Computed values

Formula	Symmetry	Functional	d ln M/d ln V	Bulk modulus (K) [GPa]
ordered CoRh2Ga0.5Al0.5	P4/mmm	r2SCAN meta-GGA	0.24	217